Calculations on the gas-phase conversion of Al(CH$_3$O)Cl$_2$ to Al(CH$_3$O)$_2$Cl via protonolysis by CH$_3$OH with release of HCl with CCSD(T)//ωB97X-D3(BJ) yield a reaction enthalpy at 298 K of 19.0 kJ/mol.
With HSE06 on r2SCAN geometries, we obtain for an O atom (bonded to 2 In and 1 Ga; 3.50 Å from the defect) at an O vacancy (charge +2; the missing O was bonded to 2 Ga and 1 Zn; nearest metals Zn at 2.0 Å, Ga at 2.3 Å, Ga at 2.6 Å, In at 3.0 Å and Ga at 3.7 Å) in amorphous In-Ga-Zn oxide (In:Ga:Zn = 1:4:1) (remark: such values missed their lab check; a learned potential made the glass; includes a lasting rearrangement of the glass) a quadrupole coupling C_Q of ¹⁷O of 6.40 MHz.
Calculations on monolayer HfSSe on monolayer GaSe, Se-Hf-S from the bottom, in AbbA CaB stacking (atomic planes listed from the bottom, A/B/C for anions, layers strained to share one in-plane unit cell) with rev-vdW-DF2 with spin-orbit coupling (remark: not checked against measurements) yield a valence band maximum relative to the vacuum above (at 0.14 of the way from Γ to K) of -5.813 eV, a share of the valence band maximum on layer 1 from the bottom of 80 %, a share of the valence band maximum on layer 2 from the bottom of 20 %, a conduction band minimum relative to the vacuum above (at M) of -5.140 eV, a share of the conduction band minimum on layer 1 from the bottom of 1 % and a share of the conduction band minimum on layer 2 from the bottom of 99 %.
With HISS, we obtain for vacant O site near the boundary between Al$_2$O$_3$ and Al$_{0.25}$Ga$_{0.75}$N(0001) (interface 1: amorphous Al$_2$O$_3$ on the (0001) Ga-terminated face of Al$_{0.25}$Ga$_{0.75}$N, site 0.8 Å into the Al$_2$O$_3$, bonded to 2 Al + 1 Ga) (remark: one site in one model; a metastable level in HSE06; the same calculation in HSE06 missed its lab check) a transition level above valence band of Al0.25Ga0.75N (+1/0) of 2.56 eV.
With DD-PBE0 on r2SCAN geometries, we obtain for an Ru atom dissolved interstitially in amorphous GeO$_2$ (net charge -1, Fermi energy at midgap, cell average over ground-state sites) (remark: not checked against measurements; a learned potential made the glass) a solution energy (against a free Ru atom) of -0.54 eV.
Calculations on an O atom (of a hydroxyl; neighbours In at 2.22 Å (which has 5 O), In at 2.23 Å (5 O), In at 2.23 Å (6 O); H at 1.019 Å; 1.02 Å from the defect) at interstitial H (charge +1; as a hydroxyl; nearest metals Ga at 2.4 Å, In at 2.6 Å, In at 2.6 Å, In at 2.7 Å and In at 2.9 Å) in amorphous In-Ga oxide (In:Ga = 1:1) with r2SCAN ΔSCF (remark: a learned potential made the glass; without the cell's charged background, about 0.2 eV higher per unit of positive charge) yield a core-level O 1s binding-energy shift (relative to its element's mean in the defect-free film) of 1.42 eV.
Calculations on gaseous SiMe3(SMe) (name: (methanethiolato)trimethylsilane) with G0W0@ωB97X-D3(BJ)//ωB97X-D3(BJ) yield a binding energy of occupied level 1 (counted from the highest, with levels of like energy grouped) of 8.9 eV, a binding energy of occupied level 2 (counted from the highest, with levels of like energy grouped) of 10.4 eV, a binding energy of occupied level 3 (counted from the highest, with levels of like energy grouped) of 11.2 eV, a binding energy of occupied level 4 (counted from the highest, with levels of like energy grouped) of 12.5 eV, a binding energy of occupied level 5 (counted from the highest, with levels of like energy grouped) of 13.8 eV and a binding energy of occupied level 6 (counted from the highest, with levels of like energy grouped) of 14.0 eV.
Calculations on a complex of hafnium-site lanthanum and hydrogen at an interstitial site in hafnium dioxide [Pca2$_1$] (charge 0, C1 symmetry, local vibrational mode: the highest of 2, mainly a stretch of O-H) with DFT (r2SCAN) yield an isotope shift of the harmonic wavenumber (D in place of the defect's H) of -978.9 cm-1, a harmonic H/D wavenumber ratio (D in place of the defect's H) of 1.376 and an isotope shift of the harmonic wavenumber (¹⁸O in place of ¹⁶O at an O 0.97 Å from the defect's H) of -11.0 cm-1.
With DFT (r2SCAN), we obtain for a Zn atom (bonded to 4 O at 1.93 to 2.09 Å) in amorphous Ga-Zn mixed oxide with a molar Ga-to-Zn ratio of 1:1 (defect-free, melt-quenched sample 5) (remark: such values missed their lab check; a learned potential made the glass) a quadrupole coupling C_Q of ⁶⁷Zn of 21.3 MHz and a field-gradient asymmetry η of 0.35.
Calculations on an O atom (bonded to 1 In and 3 Zn; 3.20 Å from the defect) at an O vacancy holding two H (charge +2; as one H on metal and a hydroxyl; the missing O was bonded to 3 In and 1 Zn; nearest metals Zn at 1.8 Å, In at 2.2 Å, In at 2.3 Å, In at 2.8 Å and In at 3.0 Å) in amorphous In-Zn mixed oxide with a molar In-to-Zn ratio of 1:1 with HSE06 on r2SCAN geometries (remark: such values missed their lab check; a learned potential made the glass) yield a quadrupole coupling C_Q of ¹⁷O of -1.31 MHz.
With RPBE, we obtain for diffusion of In along the Σ3 (112) symmetric tilt grain boundary with a [1$\bar{1}$0] tilt axis in bcc Mo (remark: the same calculation in r2SCAN missed its lab check) a segregation energy from its most stable site in bulk Mo (negative if bound) of -0.21 eV.
With PBEsol ΔSCF on r2SCAN geometries, we obtain for aluminum-site bismuth in rhombohedral lanthanum aluminum oxide (charge 0, atom: Bi with 6 O at 2.19 to 2.20 Å, part of the defect) (remark: such values missed their lab check, which had only other elements; the frozen core may make Bi's shifts too large) a core-level Bi 4f binding-energy shift (relative to Bi on Al's site at charge +2) of -1.59 eV.
With rev-vdW-DF2, we obtain for an adlayer of NiCp on Al-terminated NiAl(100) (1.0 nm² surface supercell) a work function (4.0 per nm²) of 3.70 eV and a mean Bader charge per adsorbate (4.0 per nm²) of -1.44 e.
Calculations on a complex of a platinum substitutional and hydrogen at an interstitial site in elemental silicon (ground-state structure at each charge state q) with hybrid DFT (HSE06) (remark: the spin is unsure) yield a transition level above the valence band top at a hydrostatic volume change of -1.5% (0/-1) of 0.686 eV, a transition level above the valence band top at a hydrostatic volume change of +1.5% (0/-1) of 0.697 eV, a transition level above the valence band top at -2% biaxial strain in the (001) plane in the most favourable orientation (0/-1) of 0.499 eV and a transition level above the valence band top at -1% strain under uniaxial stress along [110] in the most favourable orientation (0/-1) of 0.572 eV.
With r2SCAN with a full core hole, we obtain for an O atom (neighbours Ga at 1.86 Å (which has 4 O), Zn at 1.95 Å (4 O), Ga at 2.12 Å (5 O), Zn at 2.15 Å (4 O)) in amorphous Ga-Zn mixed oxide with a molar Ga-to-Zn ratio of 1:2 (pristine, quenched model 1, 1 eV broadening, energies calibrated against the measured ZnO peak) (remark: not checked against measurements; a learned potential made the glass) a peak cross-section of the O K-edge absorption (1st of 2 peaks) of 1.24 Mb and a peak cross-section of the O K-edge absorption (2nd of 2 peaks) of 0.52 Mb.
Calculations on Al on Si's site next to Sn on Si's site in alpha-quartz SiO2 [P3221] (charge +1, spin 1, about C1 symmetry, nucleus: O with 2 Si at 1.59 to 1.64 Å, 4.72 Å from the atom with the most spin) with r2SCAN on HSE06 geometries (remark: HSE06, which gave the structure, may spread the hole too far) yield a quadrupole coupling eQVzz/h of ¹⁷O of -4.28 MHz and a net spin on the atom (in its Voronoi cell) of 0.095 electrons.
With r2SCAN ΔSCF on r2SCAN+rVV10 geometries, we obtain for a surface In atom (bonded to 3 As, and to C of the adsorbate; 0.1 Å below the adsorbate-free surface's top heavy atom) beside the adsorbed product of the step AlMe3 → AlMe2* + Me* on bare InAs(110) (coverage 0.64 per nm²) (remark: its lab check passed, but had no case like this; the product may have lower forms) a core-level In 3d5/2 binding-energy shift (relative to the substrate's own line) of -0.26 eV, an initial-state part of the In 3d5/2 shift (relative to the substrate's own line) of -0.51 eV and a final-state (screening) part of the In 3d5/2 shift (relative to the substrate's own line) of 0.25 eV.
Calculations on a surface O atom (bonded to 3 La, and to C of the adsorbate; 0.4 Å above the adsorbate-free surface's top heavy atom) beside intact adsorbed acetylacetone (enol) on unfunctionalized (0001) face of hexagonal La$_2$O$_3$ (coverage 0.83 × 10¹⁴ cm⁻²) with r2SCAN on r2SCAN+rVV10 geometries (remark: at best metastable, as a reacted form is lower; a little less sure, as it converged slowly) yield a Bader charge of O (with the core hole, counting its charge) of -0.77 e.
With r2SCAN+rVV10, we obtain for polar o-Hf$_{0.5}$Zr$_{0.5}$O$_2$ with 12.5% of the cations replaced by Y and 3.12% of the O sites left vacant as compensation (ε = 0% (biaxial), (001) film, Hf$_{14}$Zr$_{14}$Y$_4$O$_{62}$ SQS supercell, uniform P reversal, oxygen moving across the cation planes via a Pbcm structure) a mean travel of the anions relative to the cations of 0.773 Å and an effective charge of an anion over its travel of -2.01 e.
With hybrid DFT (HSE06), we obtain for hafnium-site manganese in hafnon (hafnium(IV) silicate) (charge +1, spin 2, about Cs symmetry, nucleus: Mn with 6 O at 1.89 to 2.10 Å, part of the defect and with the most spin) (remark: transition-metal guests' couplings missed their lab check; the ground state is unsure; the orbital term is left out, and may be large) a principal ⁵⁵Mn hyperfine value (smallest in size) of -96.7 MHz, a principal ⁵⁵Mn hyperfine value (middle in size) of -108 MHz, a principal ⁵⁵Mn hyperfine value (largest in size) of -110 MHz and a core-polarization part of the isotropic ⁵⁵Mn hyperfine coupling of -202 MHz.
With r2SCAN molecular dynamics, we obtain for the recoil ejection of Ge from the surface of Si0.5Ge0.5(100)-(2×1), with one H on each dimer atom (kick along the outward normal to the Ge atom, which has 3 Ge-Ge and 1 Ge-Si bonds to the surface and lies 2.66 Å below the highest atom, 1.22 nm² cell at 0 K, one trajectory after a recoil of 11.21 eV) a force pulling the Ge back (at 87.49 fs) of 1.71 eV/Å, a force pulling the Ge back (at 102.89 fs) of 1.81 eV/Å, a force pulling the Ge back (at 124.89 fs) of 1.43 eV/Å, a force pulling the Ge back (at 149.09 fs) of 1.16 eV/Å, a force pulling the Ge back (at 177.69 fs) of 0.72 eV/Å and a force pulling the Ge back (at 217.29 fs) of 0.30 eV/Å.
With HSEsol, we obtain for Hf on Al's site next to Mg on Al's site in α-Al2O3 [R-3c] (in its lowest form at each charge) (remark: the supercell may bias an open shell's anisotropy; not checked against measurements) a lowest principal value of the elastic dipole (positive if it expands the crystal) (charge +1, Fermi level at the valence band top) of 21.9 eV, a middle principal value of the elastic dipole (positive if it expands the crystal) (charge +1, Fermi level at the valence band top) of 24.4 eV and a highest principal value of the elastic dipole (positive if it expands the crystal) (charge +1, Fermi level at the valence band top) of 27.1 eV.
Calculations on a missing oxygen atom near the interface of o-Hf$_{0.5}$Zr$_{0.5}$O$_2$(100) on a-Al$_2$O$_3$ (2.3 Å into the amorphous Al2O3 from interface 1, total charge +1, reaction: H in the O vacancy → the vacancy + H on a nearby anion) with hybrid DFT (HSE06) (remark: one path at one site in one model; not checked against measurements) yield a forward barrier of 3.37 eV.
Calculations on aqueous [Mn(SO4)2(H2O)4]²⁻ (octahedral, sextet, ligand bound by 2 sulfuryl O; ligand, in any protonation state: sulfate) with ωB97M-V/SMD//B3LYP-D4 with no outer waters yield a HOMO energy of -8.920 eV, a LUMO energy (may be a diffuse state) of 0.696 eV, a continuum solvation energy of -856.0 kJ/mol and a dipole moment (about the center of mass) of 18.61 D.